DFT results

Within r²SCAN, MgCdTe2 (No. 115) is found to have a K0 of 39 GPa.
Within LDA, TiFe2Si (No. 225) (on the lattice of TiFe2Ge) is found to have a K0 of 221 GPa.
Within r²SCAN, Co6HfGe4 (No. 187) is found to have a K0 of 205 GPa.
Within optB88-vdW, SrPbTe2 (No. 123) is found to have a K0 of 39 GPa.
Sc4InSnC2 (No. 187) was studied in PET-OMAD-S (machine-learned potential), where its K0 equals 83 GPa.
VIr4Co3 (No. 139) was studied in PBEsol, where its K0 equals 284 GPa.
Y6Al3O2 (No. 139) (on the lattice of Y6In3O2) was studied in r²SCAN, where its K0 equals 56 GPa.
Within SevenNet-l3i5 (machine-learned potential), TiV5C4 (No. 83) is found to have a K0 of 208 GPa.